DFT results

r2SCAN meta-GGA predicts that monoclinic Nb3Ni2Si3Ge in #8 has a mean first-shell distance ⟨R⟩ for the Nb site of 2.837 angstrom.

rev-vdW-DF2 predicts that Hf2SSe3 in P3m1 (-3% biaxial strain in the (0001) plane, other dimensions held) has a total energy per atom referenced to zero strain of 21.05 meV/atom and a mean in-plane stress (negative in compression) of -4.637 GPa.

HSE06 hybrid DFT gives rhombohedral Cs2Rb2HgSb2 in #166 (biaxially strained by -2% in the (0001) plane) a V/N of 51.9 Å³ per atom.

DFT-LDA predicts that TiTa2VS8 in P2/m (remark: doubtful) has an enthalpy of formation of -1.36 eV atom⁻¹.